First-principles data

beta-Ga2O3 (C2/m), Ta on Ga's site, charge +1, spin 1/2, on the Ga site with 6 O at a mean 2.00 Å, about Cs symmetry, nucleus: Ga with 4 O at 1.82 to 1.89 Å, 3.49 Å from the atom with the most spin, mean of 2 alike
functional: PBEsol on HSE06 geometries
remark: sensitive to the k-mesh; rough, as it's sensitive to the k-mesh; the isotropic part lacks core polarization
Fermi contact term for ⁶⁹Ga: 6.63 MHz
b(⁶⁹Ga) (axial hf term, A∥ = a + 2b): 0.25 MHz